## Pt3Ge2 (space group Cmcm)
r²SCAN results
mean energy of a set of vacancies: 0.56 eV

## Rh4Pt5 (space group I4/mmm)
r²SCAN results
magnetic moment: 0.54 μB/atom

## TiSn2O4 (space group P42/mbc)
r²SCAN results
electronic permittivity by r2SCAN: 6.58

## TaNi9Sb2 (space group P4/mmm)
r²SCAN, from the Fermi surface results
mean plasma frequency: 2.33 eV

## Hf4Ni15Al (space group P4/mmm)
r²SCAN+rVV10 results
shear modulus: 102 GPa
Young's modulus: 263 GPa

## RbYZnTe3 (space group Cmcm)
HSE06 results
volume: 35.4 Å³/atom

## KInTe2 (space group I4/mcm)
the study of doping limits (r²SCAN, against HSE06's band edges) results
n-type doping limit below the conduction-band bottom: -0.14 eV

## HSiAsO3 (space group Pnma)
r²SCAN+D4 results
density: 3.01 g/cm³
energy above competing phases: 345 meV/atom

## Sc2Se2S (0001) surface (space group R-3m)
r²SCAN+rVV10 results
ionization potential: 6.75 eV

## Na3SiO3(NH2) (space group P-1)
r²SCAN results
volume: 10.7 Å³/atom

## NaTlS3 (space group Cmc21)
r²SCAN+rVV10 results
magnetic moment: 0.00 μB/atom

## Cd2ZnTe2Se (100) surface (space group Cmc21)
r²SCAN+rVV10 results
surface energy: 0.37 J/m2

## Sc2Pd3Ga (10-10) surface (space group P-3m1)
r²SCAN results
surface energy: 1.44 J/m2

## LaTeI (space group Pmmn)
r²SCAN+U ΔSCF, scaled to measurement results
estimated energy of Ce³⁺'s lowest 4f-5d absorption: 2.70 eV

## Ba24CuSn7O40 (space group I-4)
r²SCAN results
remark: the magnetic order is undecided
magnetic moment: 0.04 μB/atom

## Mg2CdTe3 (space group Cc)
r²SCAN+rVV10 results
density: 4.45 g/cm³
energy above competing phases: 2 meV/atom
cohesive energy: 2.92 eV/atom

## UCoGa (space group P-62m)
r²SCAN results
root-mean-square Fermi velocity: 2.49 10⁵ m/s
plasma frequency along a: 2.13 eV
plasma frequency along b: 2.13 eV
plasma frequency along c: 3.22 eV

## barite-type barium manganate
r²SCANh results
remark: the magnetic order is undecided
magnetic moment: 0.17 μB/atom

## CuPd(CN)4 (space group Cmcm)
r²SCAN+rVV10 results
formation energy: 0.41 eV/atom

## CaCu3Se3 (space group R-3)
r²SCAN+rVV10 results
bulk modulus: 58 GPa

## Ti4MnRu3 (space group P4/mmm)
r²SCAN results
computed band gap: 0.00 eV

## K2BaNb2O7 (space group I4/mmm)
r²SCAN results
volume: 14.8 Å³/atom

## Hf3PSe3 (space group I4132), (100) surface, slab: large
RPBE results
adsorption energy of NH3 by RPBE: -0.81 eV

## Ac4GeTe3 (space group Cmmm)
r²SCAN results
volume: 37.4 Å³/atom